| Compound | Symmetry | Case | Theory | Remark | Result |
|---|---|---|---|---|---|
| pristine Si(100) in the p(2×2) asymmetric-dimer structure | - | band of the N-C stretch of CH3 bonded to N (mixed with the C-C stretch of CH3 bonded to C; the lower in wavenumber of 2 such; 3 modes per cell) at the reacting site after the step Hf(NEtMe)4 → Hf(NEtMe)3* + NEtMe*, 1.2 nm² cell | DFT-PBEsol | the product may have lower forms | intensity-weighted mean harmonic frequency 983 1/cm |
| hydroxylated α-cristobalite SiO2(101) (single silanols, 4.9 OH/nm²) | - | band of the Si-O stretch of OH bonded to Si (mixed with the motion of the slab's own bonds; 3 modes per cell) at the reacting site after the step Hf-O-H* + ZnEt2 → Hf-O-ZnEt* + C2H6 (earlier: HfCl4 binds at O-H and loses Cl as HCl, then H2O replaces the grafted group's Cl with OH, releasing HCl (three times)), 1.6 nm² cell | r2SCAN+rVV10 | such values missed their lab check in r2SCAN+rVV10; the product may have lower forms | intensity-weighted mean harmonic frequency 946 1/cm; harmonic band position after H → D exchange 946 1/cm |
| bare (110) surface of GaAs | - | band of the rock of CH3 bonded to N (mixed with the umbrella of CH3 bonded to Si; the higher in wavenumber of 2 such; one mode per cell) at the reacting site after the step SiMe3(NMe2) → SiMe3* + NMe2*, 1.4 nm² cell | rev-vdW-DF2 | the product may have lower forms | ω_harm 1226 1/cm |
| hydroxylated monoclinic ZrO2(001) slab carrying 7.5 bridging OH groups per square nanometer | - | band of the bend of OH bonded to two Zr (the 2nd highest in wavenumber of 4 such; 4 modes per cell), 1.1 nm² cell | HSE06-D3(BJ) | such values missed their lab check in r2SCAN+rVV10 | intensity-weighted mean harmonic frequency 700 1/cm |
| bare (10-10) surface of GaN | - | band of the umbrella of CH3 bonded to Si (3 modes per cell) at the reacting site after the step SiMe3(NMe2) → SiMe3* + NMe2*, 1.0 nm² cell | DFT-PBEsol | the product may have lower forms | intensity-weighted mean harmonic frequency 1192 1/cm |
| magnesium monoxide | - | B_Mg–B_Mg complex, charge +2, Ci symmetry, local vibrational mode: the 3rd highest of 8, shared by the defect's B and B | PBEsol at r2SCAN's lattice | its lab check passed, but had no case like this | harmonic vibrational wavenumber 1107 1/cm |
| hydroxylated α-Al2O3(0001), with 15.3 bridging OH per nm² | - | band of the rock of CH3 bonded to Si (the 2nd highest in wavenumber of 3 such; 2 modes per cell) at the reacting site before the step O-SiMe3* + ZnEt2 → O-ZnEt* + SiMe3Et (earlier: SiMe3(NMe2) binds at O-H and loses NMe2 as HNMe2), 1.4 nm² cell | rev-vdW-DF2 | such values missed their lab check in r2SCAN+rVV10 | intensity-weighted mean harmonic frequency 742 1/cm |
| zinc monoxide | - | Mg_Zn–Al_Zn complex, charge +1, Cs symmetry, local vibrational mode: the highest of 9 | DFT-r2SCAN | its lab check passed, but had no case like this | harmonic vibrational wavenumber 699 1/cm |
| ferroelectric orthorhombic hafnium dioxide | - | H_i–Zr_Hf complex, charge -1, C1 symmetry, local vibrational mode: the highest of 3 | PBEsol at r2SCAN's lattice | - | harmonic vibrational wavenumber 1504 1/cm |
| La2O3(0001) (hexagonal, hydroxylated, 10.0 OH/nm²) | - | band of the La-O stretch of OH bonded to two La and Mo (mixed with the antisymmetric La-O stretch of O bonded to three La and Mo; one mode per cell) at the reacting site after the step O-H* + MoO2Cl2 → O-MoO2Cl* + HCl, 1.2 nm² cell | rev-vdW-DF2 | such values missed their lab check in r2SCAN+rVV10; one of several forms of this termination; the product may have lower forms | ω_harm 385 1/cm |
| Mo(110) (clean) | - | band of the symmetric W-F stretch of F bonded to Mo and W (one mode per cell) at the reacting site before the step WF4* → WF3* + F* (earlier: WF6 dissociates at its bond to F, then the fragment gives F to the face), 1.1 nm² cell | rev-vdW-DF2 | such values missed their lab check in r2SCAN+rVV10 | ω_harm 503 1/cm |
| a-InGaZnO4 terminated by OH at an areal density of 6.9 nm⁻² | - | band of the bend of OH bonded to Ga (one mode per cell) at the reacting site after the step O-Si(SiCl3)Cl2* + H2O → O-Si(SiCl3)Cl(OH)* + HCl (earlier: Si2Cl6 binds at O-H and loses Cl as HCl; SiCl3 = trichlorosilyl), 1.2 nm² cell | r2SCAN+rVV10 | such values missed their lab check in r2SCAN+rVV10; one small patch, and a learned potential made the glass; the product may have lower forms | ω_harm 859 1/cm; harmonic band position after H → D exchange 659 1/cm |
| bare anatase TiO2(101) | - | band of the Mo-O stretch of O bonded to Mo and Ti (one mode per cell) at the reacting site before the step MoO2Cl* → MoO2* + Cl* (earlier: MoO2Cl2 dissociates at its bond to Cl), 1.2 nm² cell | DFT-PBEsol | such values missed their lab check in r2SCAN+rVV10 | ω_harm 865 1/cm |
| bare Ir(111) | - | band of the symmetric Ga-C stretch of CH3 bonded to Ga (one mode per cell) at the reacting site after the step GaMe3 → GaMe2* + Me*, 1.0 nm² cell | DFT-PBEsol | such values missed their lab check in r2SCAN+rVV10; the product may have lower forms | ω_harm 500 1/cm |
| bare (0001) surface of β-Si3N4 | - | band of the N-C stretch of CH2 bonded to C and N (mixed with the N-C stretch of CH3 bonded to N; the highest in wavenumber of 4 such; one mode per cell) at the reacting site after the step Hf(NEtMe)4 → Hf(NEtMe)3* + NEtMe*, 1.5 nm² cell | rev-vdW-DF2 | such values missed their lab check in r2SCAN+rVV10; the product may have lower forms | ω_harm 1169 1/cm |
| zinc-blende SiGe | - | F_i–P_Ge complex, an ordered alloy, charge 0, C3v symmetry, local vibrational mode: the 3rd highest of 5, mostly of atoms other than the defect's F and P, 2-fold degenerate | RPBE at r2SCAN's lattice | - | harmonic wavenumber for a supercell of 64 lattice sites with single-k-point sampling 420 1/cm |
| bare monoclinic WO3(001) | - | band of the symmetric Hf-Cl stretch of Cl bonded to Hf (one mode per cell) at the reacting site after the step HfCl4 → HfCl3* + Cl*, 1.1 nm² cell | DFT-PBEsol | such values missed their lab check in r2SCAN+rVV10; the product may have lower forms; less sure, as it couples to atoms that were held | ω_harm 389 1/cm |
| indium monophosphide | - | P_In–P_In complex, charge 0, C1 symmetry, local vibrational mode: the 2nd highest of 15 found about its light atoms | DFT-r2SCAN | further local modes may be missing | harmonic vibrational wavenumber 399 1/cm; harmonic wavenumber for a supercell of 64 lattice sites with single-k-point sampling 400 1/cm |
| cubic indium sesquioxide | - | Sn_In–N_O complex, charge +1, C1 symmetry, local vibrational mode: the only one | HSE06 at r2SCAN's lattice | its lab check passed, but had no case like this; may lie within the host's longitudinal optical band | harmonic vibrational wavenumber 658 1/cm |
| cadmium(II) telluride | - | H_i–Na_Cd complex, charge 0, C3v symmetry, local vibrational mode: the 3rd highest of 4, 2-fold degenerate | HSE06 at r2SCAN's lattice | - | harmonic wavenumber for a supercell of 64 lattice sites with single-k-point sampling 197 1/cm |
| rutile tin(IV) oxide | P42/mnm | H_i–N_O complex, charge 0, Cs symmetry, local vibrational mode: the 3rd highest of 4, a bend or wag of H across its bond to N | RPBE at r2SCAN's lattice | - | harmonic vibrational wavenumber 955 1/cm |
| aluminium arsenide | - | v_As–C_As complex, charge 0, Cs symmetry, local vibrational mode: the 9th highest of 11 found about its light atoms, mostly of atoms other than the defect's C, in a phonon gap | DFT-r2SCAN | its lab check passed, but had no case like this; the defect has a further local mode, which wasn't calculated | harmonic vibrational wavenumber 265 1/cm; ω_harm (¹²C → ¹³C at the defect's C) 264 1/cm |
| 4H-carborundum | - | S_C–C_Si complex, 4H polytype, charge +1, Cs symmetry, local vibrational mode: the only one, mostly of atoms other than the defect's C, in a phonon gap | RPBE at r2SCAN's lattice | its lab check passed, but had no case like this | harmonic vibrational wavenumber 690 1/cm |
| hafnium zirconate | Pc | Si_Hf–Mg_Hf complex, polar orthorhombic phase, Hf and Zr in alternate (001) planes, charge -2, C1 symmetry, local vibrational mode: the 2nd highest of 3 | PBEsol at r2SCAN's lattice | its lab check passed, but had no case like this | harmonic vibrational wavenumber 860 1/cm |
| Si0.25Ge0.75(001) slab with 2×1 reconstruction and H passivation of the remaining surface sites | - | band of the wag of BH2 bonded to two Si (one mode per cell) at the reacting site after the step B2H6(g) → BH3* + BH3(g) (at the two atoms of one dimer (bare Si and bare Si)), 2.5 nm² cell | DFT-PBEsol | the product may have lower forms | ω_harm 732 1/cm |
| gallium monophosphide | - | O_P–Mg_Ga complex, charge -2, Cs symmetry, local vibrational mode: the 2nd highest of 4, shared by the defect's O and Mg | PBEsol at r2SCAN's lattice | - | harmonic wavenumber for a supercell of 64 lattice sites with single-k-point sampling 488 1/cm |
| Rh(111) (clean) | - | band of the antisymmetric Rh-O stretch of O bonded to C and three Rh (mixed with the skeletal bend at Rh bonded to O and 9 Rh; 2 modes per cell) at the reacting site before the step OMe* → O* + CH3* (earlier: OMe is adsorbed alone), 1.0 nm² cell | r2SCAN+rVV10 | such values missed their lab check in r2SCAN+rVV10 | intensity-weighted mean harmonic frequency 331 1/cm; harmonic band position after H → D exchange 318 1/cm |
| wurtzite AlN | P63mc | interstitial N next to interstitial N, charge +1, C1 symmetry, local vibrational mode: the 2nd highest of 3, shared by the defect's N and N | DFT-r2SCAN | - | harmonic vibrational wavenumber 1222 1/cm; vibrational frequency in the harmonic approximation with both defect N atoms labeled as ¹⁵N rather than ¹⁴N 1190 1/cm; ω_harm (¹⁴N → ¹⁵N at an N 1.41 Å from the defect N) 1214 1/cm |
| Ru(0001), with a quarter layer of O in hcp hollows (2×2) | - | band of the Mo-O stretch of O bonded to Mo and two Ru (one mode per cell) at the reacting site after the step MoO2Cl2 → MoO2Cl* + Cl*, 1.0 nm² cell | DFT-PBEsol | such values missed their lab check in r2SCAN+rVV10; the product may have lower forms | ω_harm 524 1/cm |
| bare (110) surface of InAs | - | band of the rock of CH3 bonded to N (the higher in wavenumber of 2 such; one mode per cell) at the reacting site after the step SiMe3(NMe2) → SiMe3* + NMe2*, 1.6 nm² cell | rev-vdW-DF2 | the product may have lower forms | ω_harm 1206 1/cm |
| diamond(111), with one H on each top C atom | - | band of the torsion of CH3 bonded to N (the higher in wavenumber of 2 such; 3 modes per cell) at the reacting site after the step C-H* + Hf(NMe2)4 → C-Hf(NMe2)3* + HNMe2, 0.9 nm² cell | r2SCAN+rVV10 | the product may have lower forms | intensity-weighted mean harmonic frequency 373 1/cm; harmonic band position after H → D exchange 299 1/cm |
| cubic Sc2O3 | Ia-3 | interstitial H next to interstitial H, charge 0, C1 symmetry, local vibrational mode: the 4th highest of 4, mainly a rattling of the whole H2 molecule | DFT-r2SCAN | the structure may be metastable in r2SCAN | harmonic vibrational wavenumber 749 1/cm |